Computed values

- Co_i in amorphous MgAl₂O₄, defect charge +2, energetically preferred site of each cell, arithmetic mean over cells: r²SCAN (remark: this method missed its lab check; a learned potential made the glass) distance from Co to its nearest atom 2.01 Å
- AlN (P63mc), Co on Al's site at the threading mixed (a+c) dislocation, Burgers vector 1/3⟨11-23⟩, line along [0001], glide plane (1-100), lowest core structure found, one defect per 10.0 Å of line: r²SCAN distance from Co to its nearest atom (at the core, charge -1) 1.90 Å, Löwdin charge of Co (at the core, charge -1) 1.18 e, Hirshfeld moment of Co (at the core, charge -1) 2.36 μB, distance of its best site from the core's centre (charge -1) 4.2 Å, excess Voronoi volume of its best site in the clean core (charge -1) 6.3 %
- interstitial Co atom in a-SiO₂ with an OH:Si ratio of 1:6, defect charge -1, energetically preferred site of each cell, arithmetic mean over cells: r²SCAN (remark: this method missed its lab check; the glass is a bond-switching model) distance from Co to its nearest atom 1.55 Å